Simulation summary

Calculations on Ti2Pt2In [P4/mbm] with OFR2 yield a density of states within about 0.2 eV of the Fermi level of 0.612 states/eV per atom.